* Ba6IrPtAu2 [R3], V(Au)^0 (site 1 of 2), supercell size: 30 atoms: HSE06 density of states within about 0.4 eV of the Fermi level 0.559 states/eV per atom
* SrRuNiSi2 [I-4m2], Pd(Ni), 1/5 substitution: HSE06 density of states within about 0.4 eV of the Fermi level 0.268 states/eV per atom
* TaMo3Se8 [Pm]: HSEsol density of states within about 0.4 eV of the Fermi level 0.226 states/eV per atom
* LaMnRuP2 [I-4m2]: rev-vdW-DF2 density of states within about 0.4 eV of the Fermi level 0.693 states/eV per atom
* TlTe [C2/c], Bi substituting for Tl, 1 in 16: HISS density of states within about 0.4 eV of the Fermi level 0.094 states/eV per atom
* Y2Au2In [P4/mbm], neutral Y interstitial, 30-atom cell: r²SCAN density of states within about 0.4 eV of the Fermi level 0.514 states/eV per atom
* Ba2PdAu6Si [R-3m], Ba(i)^0, supercell size: 30 atoms: r²SCAN density of states within about 0.4 eV of the Fermi level 0.380 states/eV per atom
* Ba2Ag3Al4Sn [C222], In(Al) (site 3 of 3), 1/12 substitution: MS1 density of states within about 0.4 eV of the Fermi level 0.506 states/eV per atom
* HfNb2Fe9 [R-3m], Zr substituting for Nb, 1 in 6: PBEsol density of states within about 0.4 eV of the Fermi level 1.207 states/eV per atom, spin polarisation near the Fermi level -12.20 %, net spin moment of the cell 30.08 μB, largest spin moment on one atom 1.589 μB
* TiV2Sn [P42/mmc], Nb substituting for Ti, 25% Nb: OFR2 (remark: doubtful: the cells may differ in a second way, such as a distortion that only some of them made, so their differences needn't come from the stated change) density of states within about 0.4 eV of the Fermi level 1.319 states/eV per atom
* Co6GaAl5 [Cmmm], Ga(Al)^0 (site 3 of 3), supercell size: 36 atoms: HSE06 (remark: doubtful: the average over energy may be far from the value at the Fermi level itself, and can even change the other way) density of states within about 0.4 eV of the Fermi level 0.273 states/eV per atom
* L12 TiPt3 [Pm-3m]: LDA density of states within about 0.4 eV of the Fermi level 0.785 states/eV per atom
* Ti4VC2N3 [R3m]: r²SCAN density of states within about 0.4 eV of the Fermi level 0.394 states/eV per atom
* Nb8Rh [I4/mmm], neutral Nb vacancy (next to 13 Nb and 1 Rh), 27-atom cell: HSE06 density of states within about 0.4 eV of the Fermi level 0.718 states/eV per atom
* MnVSe3 [Pm]: r²SCAN (remark: doubtful: the average over energy may be far from the value at the Fermi level itself, and can even change the other way) density of states within about 0.4 eV of the Fermi level 0.490 states/eV per atom
* Sr2Au3Ga4Sb [C222], Si substituting for Ga (site 2 of 3), 1 in 12: LDA density of states within about 0.4 eV of the Fermi level 0.352 states/eV per atom
* LaHf2Zn9 [R-3m]: HSEsol density of states within about 0.4 eV of the Fermi level 0.545 states/eV per atom
* Pt3S2Se2Te2 [P3m1], N substituting for S (site 2 of 2), 1 in 8: LDA density of states within about 0.4 eV of the Fermi level 0.312 states/eV per atom
* Ti6Ga2N [P4/mmm], V(N)^0, supercell size: 36 atoms: AM05 density of states within about 0.4 eV of the Fermi level 1.116 states/eV per atom
* Ti2Rh5Si [Pbam], Rh(Si)^0, supercell size: 32 atoms: PBEsol density of states within about 0.4 eV of the Fermi level 0.550 states/eV per atom
* La2PtPdP2 [P-6m2], As(P) (next to 3 Pd), 1/8 substitution: optB86b-vdW density of states within about 0.4 eV of the Fermi level 0.394 states/eV per atom
* YHfPt6 [P4/mmm]: HSE06 density of states within about 0.4 eV of the Fermi level 0.425 states/eV per atom
* Ti2Pt6Cu3Ag [Cm]: r²SCAN density of states within about 0.4 eV of the Fermi level 0.402 states/eV per atom, energy of mixing from TiPt3Ag2 and TiPt3Cu2 in the Cmmm structure 17.08 meV/atom
* Sc10FeRu [P-1]: r²SCAN density of states within about 0.4 eV of the Fermi level 1.066 states/eV per atom, shear modulus (Hill average) 36.46 GPa, Young's modulus (Hill average) 92.25 GPa, energy of mixing from Sc5Fe and Sc5Ru in the C2/m structure 2.109 meV/atom, Poisson's ratio (Hill average) 0.265, longitudinal speed of sound in a polycrystal 5.457 km/s
* BaCo2S3 [Cmcm]: PBEsol (remark: doubtful: it relaxed to a cell whose proportions differ from the given one's by over 8%) density of states within about 0.4 eV of the Fermi level 0.760 states/eV per atom, spin polarisation near the Fermi level 3.62 %, largest spin moment on one atom 0.793 μB
* Y2NiAl8 [P4/mmm], V(Y)^0, supercell size: 33 atoms: HSE06 density of states within about 0.4 eV of the Fermi level 0.255 states/eV per atom
* U2Ir2Sn [P4/mbm]: PBEsol+SOC (remark: doubtful) density of states within about 0.4 eV of the Fermi level 1.835 states/eV per atom, largest spin moment on one atom 0.635 μB, largest orbital moment on one atom, in size 1.057 μB
* Y2ScZr3N6 [C2/m], Zr(Y)^0, supercell size: 36 atoms: PBEsol density of states within about 0.4 eV of the Fermi level 0.232 states/eV per atom
* NiRu2Cu2Al5 [Cm]: HSE06 density of states within about 0.4 eV of the Fermi level 0.297 states/eV per atom
* In2Ga3Sb5 [F222]: MS0 density of states within about 0.4 eV of the Fermi level 0.411 states/eV per atom
* Zr3IrRhAuZn3 [P3]: HSE06 density of states within about 0.4 eV of the Fermi level 0.503 states/eV per atom
* Mg2HfTiP2N2 [P-1]: MGGAC density of states within about 0.4 eV of the Fermi level 0.064 states/eV per atom